Computed values

Within the study of adsorption in HSE06+D4 (starting from r2SCAN's structures), AlGeO3(10-10) (P-31m) is found to have an OH adsorption energy (HSE06+D4) of 1.45 eV.
Within the study of adsorption in HSE06+D4 (starting from r2SCAN's structures), BaAl2O(BO3)2(0001) (R32) (remark: at this coverage) is found to have an OH adsorption energy (HSE06+D4) of 2.41 eV.
SrBi2O6(0001) (P-31m) was studied in the study of adsorption in HSE06+D4 (starting from r2SCAN's structures) (remark: at this coverage), where its OH adsorption energy (HSE06+D4) equals 2.54 eV.
Mn2Ge3O8(100) (C2/m) was studied in the study of adsorption in HSE06+D4 (starting from r2SCAN's structures), where its OH adsorption energy (HSE06+D4) equals 0.36 eV.
ilmenite-type sodium niobate(0001) (R-3) was studied in the study of adsorption in HSE06+D4 (starting from r2SCAN's structures), where its OH adsorption energy (HSE06+D4) equals 2.36 eV.
SrIr2Zn9(110) (I41/amd) was studied in the study of adsorption in HSE06+D4 (starting from r2SCAN's structures), where its OH adsorption energy (HSE06+D4) equals -1.17 eV, its Cl adsorption energy (HSE06+D4) equals -2.06 eV and its difference in adsorption energies (Cl minus OH) at the HSE06-D4 level equals -0.90 eV.
thortveitite-type magnesium pyroarsenate(110) was studied in the study of adsorption in HSE06+D4 (starting from r2SCAN's structures), where its OH adsorption energy (HSE06+D4) equals 2.18 eV.
Within the study of adsorption in HSE06+D4 (starting from r2SCAN's structures), potassium dimolybdate(001) (P-1) is found to have an OH adsorption energy (HSE06+D4) of 2.82 eV.
The (10-1) surface of LaAsO3 (P21/m) was studied in the study of adsorption in HSE06+D4 (starting from r2SCAN's structures), where its OH adsorption energy (HSE06+D4) equals 1.27 eV.
praseodymium orthotantalate(100) (I41/amd) was studied in the study of adsorption in HSE06+D4 (starting from r2SCAN's structures), where its OH adsorption energy (HSE06+D4) equals 2.01 eV.
Ti3AlB4(001) (Pmmm) was studied in the study of adsorption in HSE06+D4 (starting from r2SCAN's structures), where its OH adsorption energy (HSE06+D4) equals -2.05 eV, its Cl adsorption energy (HSE06+D4) equals -2.83 eV and its difference in adsorption energies (Cl minus OH) at the HSE06-D4 level equals -0.78 eV.
Within the study of adsorption in HSE06+D4 (starting from r2SCAN's structures), Bi3RuO7(011) (C2221) is found to have an OH adsorption energy (HSE06+D4) of 0.20 eV.
Within the study of adsorption in HSE06+D4 (starting from r2SCAN's structures), barium metaniobate(010) (Pbam) is found to have an OH adsorption energy (HSE06+D4) of 2.096 eV.
Within the study of adsorption in HSE06+D4 (starting from r2SCAN's structures), Ca6Pd5(011) (Immm) is found to have an OH adsorption energy (HSE06+D4) of -1.87 eV, an O adsorption energy (HSE06+D4) of -1.53 eV and a difference in adsorption energies (O minus OH) at the HSE06-D4 level of 0.34 eV.
The (001) surface of Gd5Y3O12 (I212121) was studied in the study of adsorption in HSE06+D4 (starting from r2SCAN's structures), where its OH adsorption energy (HSE06+D4) equals -1.60 eV.
Within the study of adsorption in HSE06+D4 (starting from r2SCAN's structures), the (001) surface of KLaTiO4 (P4/nmm) is found to have an OH adsorption energy (HSE06+D4) of 2.438 eV.
Within the study of adsorption in HSE06+D4 (starting from r2SCAN's structures), Zr2SiAs3(001) (P-4m2) is found to have an OH adsorption energy (HSE06+D4) of 0.10 eV.
Within the study of adsorption in HSE06+D4 (starting from r2SCAN's structures), La3NbO7(101) (Cmcm) is found to have an OH adsorption energy (HSE06+D4) of 0.92 eV.
ZnNiGeO4(100) (Pnma) was studied in the study of adsorption in HSE06+D4 (starting from r2SCAN's structures), where its OH adsorption energy (HSE06+D4) equals 1.55 eV.
Mg2CdO3(10-12) (P-3m1) was studied in the study of adsorption in HSE06+D4 (starting from r2SCAN's structures), where its OH adsorption energy (HSE06+D4) equals 1.89 eV.
The (001) surface of Ti3Re2Cd (P4/mmm) was studied in the study of adsorption in HSE06+D4 (starting from r2SCAN's structures), where its OH adsorption energy (HSE06+D4) equals -1.67 eV, its Cl adsorption energy (HSE06+D4) equals -2.33 eV and its difference in adsorption energies (Cl minus OH) at the HSE06-D4 level equals -0.66 eV.
The (100) surface of NbO (Pm-3m) (slab: large) was studied in the study of adsorption in HSE06+D4 (starting from r2SCAN's structures), where its OH adsorption energy (HSE06+D4) equals -1.63 eV.
The (10-14) surface of BaPb(BO3)2 (R-3) was studied in the study of adsorption in HSE06+D4 (starting from r2SCAN's structures), where its OH adsorption energy (HSE06+D4) equals 1.669 eV.
LaGdO2(10-14) (R-3m) was studied in the study of adsorption in HSE06+D4 (starting from r2SCAN's structures), where its OH adsorption energy (HSE06+D4) equals -1.99 eV.
The (211) surface of Sr2MnZrO6 (Fm-3m) was studied in the study of adsorption in HSE06+D4 (starting from r2SCAN's structures), where its OH adsorption energy (HSE06+D4) equals 0.02 eV.
Ni5Cu3(0001) (R-3m) was studied in the study of adsorption in HSE06+D4 (starting from r2SCAN's structures), where its OH adsorption energy (HSE06+D4) equals -0.87 eV, its Cl adsorption energy (HSE06+D4) equals -1.90 eV and its difference in adsorption energies (Cl minus OH) at the HSE06-D4 level equals -1.03 eV.
Within the study of adsorption in HSE06+D4 (starting from r2SCAN's structures), the (100) surface of InV3O9 (C2/c) (slab: large) is found to have an OH adsorption energy (HSE06+D4) of 1.42 eV.
Within the study of adsorption in HSE06+D4 (starting from r2SCAN's structures), CaNbO4(110) (P-1) is found to have an OH adsorption energy (HSE06+D4) of 0.77 eV.
monoclinic yttrium oxide(20-1) (C2/m) was studied in the study of adsorption in HSE06+D4 (starting from r2SCAN's structures), where its OH adsorption energy (HSE06+D4) equals 1.60 eV.
yttrium orthovanadate(110) (I41/amd) was studied in the study of adsorption in HSE06+D4 (starting from r2SCAN's structures), where its OH adsorption energy (HSE06+D4) equals 1.96 eV.
The (10-1) surface plane of thorium brannerite (ThTi2O6) (slab: large) was studied in the study of adsorption in HSE06+D4 (starting from r2SCAN's structures), where its OH adsorption energy (HSE06+D4) equals 1.669 eV.
Within the study of adsorption in HSE06+D4 (starting from r2SCAN's structures), Zn3Ta2O8(001) (C2/c) (slab: large) is found to have an OH adsorption energy (HSE06+D4) of 1.70 eV.